Simulation summary

| formula | symmetry | case | theory | result |
|---|---|---|---|---|
| HfTiMoNi | F-43m | (110) surface, 6.6 Å film | r2SCAN | E_surf 2.34 J m⁻² |
| CeNi2Si2 | I4/mmm | (100) surface, 6.0 Å film | PBEsol | average DOS within approximately ±0.2 eV of the Fermi level 1.666 states/eV per atom; spin polarisation near the Fermi level 53.46 %; largest single-site spin moment (m_max) 0.713 μB |
| In4Rh3 | R-3m | - | r2SCAN+SOC | average DOS within approximately ±0.2 eV of the Fermi level 0.482 states/eV per atom |
| WGe2 | I4/mmm | Na substituting for W, 1 in 9 | PBEsol | average DOS within approximately ±0.4 eV of the Fermi level 0.245 states/eV per atom |
| CScSnZr | P-6m2 | neutral Zr_{Sc}, supercell size: 32 atoms, reference: pure elements | PBEsol | defect formation energy -0.39 eV |
| HfMoNb2(110) slab | P4/mmm | 6.8 Å thick film | r2SCAN+SOC | E_surf 2.22 J m⁻² |
| Ca4Al2N | I41/amd | (110) surface, 8.5 Å film | TM | average DOS within approximately ±0.2 eV of the Fermi level 0.439 states/eV per atom |
| Ru9Sb8Zn7 | Fm-3m | Ge_{Sb} (4-fold site), 1/8 substitution | PBEsol | average DOS within approximately ±0.4 eV of the Fermi level 0.701 states/eV per atom |
| Pb3SSe4Sn2 | I4/mmm | - | LDA | computed E_LUMO − E_HOMO 0.000 eV |
| AgF6NiRb2 | Fm-3m | - | HSE06 | computed VBM–CBM gap 0.00 eV |
| CaGe6Mn4(001) slab | I-42m | 13.1 Å thick film | PBEsol | magnetic moment 0.66 μB per atom |
| AgBi2Cu3O6 | P21/c | - | HSE06 | volume 14.0 Å³ per atom |